According to HSE06 hybrid DFT, Pt incorporated on the Al sublattice in α-Al2O3 (-2 charge state, S = 1/2, symmetry close to C1) (remark: this charge is never the stable one) has a total spin population on the Al atoms of 0.02 electrons, a total spin population on the O atoms of 0.26 electrons and a total spin population on the Pt atoms of 0.72 electrons.